[rev-vdW-DF2] the reaction SiClI2* → SiI2* + Cl* on Si-terminated TaSi2(10-12): length of the breaking Cl-Si bond in the transition state = 2.75 Å, rigid-slab imaginary frequency at the first-order saddle point, given as a positive number = 100 1/cm, q_ads(TS), net Bader charge = -0.76 e, ZPVE correction to the forward barrier height = -0.02 eV